First-principles data

HSE06@PBE predicts that InGaPAs (R3m) has a theoretical smallest direct gap of 0.762 eV.
DFT-PBEsol predicts that a (110)-oriented surface of osbornite (titanium(III) nitride) (7.5-Å-thick slab) has a surface energy of 3.21 J/m2.
PBE+D3(BJ) gives TaMoSSe₃ (P3m1) a lattice constant a of 3.320 Å and a lattice constant c of 12.50 Å.
DFT-PBE predicts that neutral interstitial Li (Liᵢ) in In₅AlN₆ (P3m1) (36-atom supercell, elemental reference states) (remark: doubtful) has a formation energy of 0.28 eV.
DFT-PBEsol predicts that BaIn₄(100) (I4/mmm) (7.4-Å-thick slab) has a density of states within about 0.2 eV of the Fermi level of 0.730 states/eV per atom.
DFT (LDA) predicts that the (001) surface of TiPtSi (Pnma) (7.3 Å film) has a work function of 4.24 eV.
DFT-r2SCAN gives an atomically thin sheet of Janus PtSSe (3L) (remark: doubtful: the gap is so narrow that the bands may be crossed or inverted) a theoretical smallest direct gap of 0.811 eV.
As measured, ZrN (Fm-3m) has a work function of 3.9 eV. WC predicts that zirconium(III) nitride(10-10) (P6₃/mmc) (11.0-Å-thick slab) has a work function of 2.62 eV.
DFT-PBE gives TiRhCoAl(110) (P4mm) (8.5-Å-thick slab) a work function of 4.45 eV.
rVV10 predicts that ScGe2SbS5 (P3m1) (remark: doubtful) has an electron effective mass of 0.74 m_e.
DFT-PBE predicts that the (11-20) surface of Si3GeSn2 (P3m1) (4.2 Å film, hydrogen-capped) has a distance between the film's outermost nuclei other than H of 2.191 Å and a shortest distance between two atoms other than H of 2.350 Å.
DFT-PBE predicts that nickel(001) (Fm-3m) (14.1-Å-thick slab) has a magnetic moment of 0.64 μB/atom.